Calculated properties

We ran PBEsol on K2TeBr4I2 in I4/m (on the lattice of Rb2TeBr4I2) and found that its static dielectric constant κ is 10.6. When LiNbO3-type zinc tin trioxide in No. 161 (+3% biaxial strain in the (11-20) plane) is calculated with r2SCAN+D3(BJ)-ATM, the static dielectric constant κ is 17.5. When AsP3O4F4 in P1 is calculated with r2SCAN+D3(BJ) (remark: doubtful: it relaxed to a cell whose proportions differ from the given one's by over 8%), the static dielectric constant κ is 4.6. We ran PBEsol on ordered HfSi0.5Ge0.5O4 in No. 119 and found that its static dielectric constant κ is 13.4. When In2SeS in Pmn21 is calculated with PBEsol (remark: doubtful: it relaxed to a cell whose proportions differ from the given one's by over 8%), the static dielectric constant κ is 21.3. We ran PBEsol on BaHN in I4mm and found that its static dielectric constant κ is 19.8. We ran PBEsol on ordered AgAlS0.5Te0.5Se in No. 5 (remark: doubtful) and found that its static dielectric constant κ is 9.9. When H2SeSr2 in No. 139 (+4.5% shear strain between [110] and [001]) is calculated with LDA, the static dielectric constant κ is 12.2. We ran r²SCAN on KLi2SSbSe3 in No. 8 and found that its static dielectric constant κ is 7.9. When BeCd3STe3 in No. 8 is calculated with r²SCAN, the static dielectric constant κ is 10.6. We ran PBEsol on AsBiLi2O6 in No. 5 and found that its static dielectric constant κ is 10.8. We ran PBEsol on ordered Mg0.4Cd0.6S0.8Se0.2 in No. 44 (-0.75% biaxial strain in the (001) plane) and found that its static dielectric constant κ is 8.5. When MgS4SiZn in No. 74 is calculated with PBEsol (remark: doubtful), the static dielectric constant κ is 18.7. When CdBeSSe in Cm is calculated with r²SCAN, the static dielectric constant κ is 9.5. Measurements on unstrained Mg2SiO4 (forsterite, Pnma) find a static permittivity of 6.22 (298 K). When Mg2SiO4 (dimagnesium silicate) in No. 164 (+3% biaxial strain in the (0001) plane, other dimensions held) is calculated with r2SCAN+D3(BJ)-ATM, the static dielectric constant κ is 9.7. We ran PBEsol on ordered MgGe0.5Si0.5N2 in No. 82 and found that its static dielectric constant κ is 9.2.